{"formula": "CGeSi2 (1 1 0) surface", "sg": "No. 42", "case": "film 4.9 angstroms in thickness", "xc": "PBEsol", "E_vac − E_CBM [eV]": 4.61}
{"formula": "BrHIY", "case": "point defect Va_Y⁰ in a sheet, 36-atom host supercell", "xc": "vdW-DF2", "remark": "doubtful", "E_vac − E_CBM [eV]": 5.68}